Calculated properties

Calculations on rhombohedral As1 Bi1 Ge1 Pb1 in R3m (+0.75% isotropic strain within the (10-10) plane) with DFT-r2SCAN yield an electronic density of states near the Fermi level (within about 0.2 eV) of 0.335 states/eV per atom and a mean Fermi speed of 10.30 10⁵ m/s.
Calculations on monoclinic Ge1 Pd2 Pt2 Si3 in Pm (+0.5% isotropic strain within the (001) plane) with vdW-DF yield an electronic density of states near the Fermi level (within about 0.2 eV) of 0.278 states/eV per atom.
With DFT-PBEsol, we obtain for trigonal B1 Ga1 Sb2 in P3m1 an electronic density of states near the Fermi level (within about 0.2 eV) of 0.104 states/eV per atom.
With DFT-PBEsol, we obtain for tetragonal Ca1 S6 Sr1 W2 in P4/mmm (remark: doubtful) an electronic density of states near the Fermi level (within about 0.2 eV) of 0.317 states/eV per atom.
With DFT-PBEsol, we obtain for Sn6CO in P312 an electronic density of states near the Fermi level (within about 0.2 eV) of 0.491 states/eV per atom.
With DFT (LDA), we obtain for rhombohedral Au1 Mn2 Ni1 Sb2 in R3m (under 6 GPa pressure) an electronic density of states near the Fermi level (within about 0.2 eV) of 0.375 states/eV per atom, a spin polarisation in the vicinity of the Fermi level of -4.27 % and a maximum local spin moment of 3.936 μ_B.
Calculations on trigonal Al1 Ge1 H1 Pb1 in P3m1 ([0001] axis strained uniaxially by +3%) with DFT-r2SCAN yield an electronic density of states near the Fermi level (within about 0.2 eV) of 0.088 states/eV per atom.
Calculations on L12 Au₃Cu (+1% isotropic strain within the (001) plane) with DFT-PBEsol (remark: doubtful) yield an electronic density of states near the Fermi level (within about 0.2 eV) of 0.263 states/eV per atom.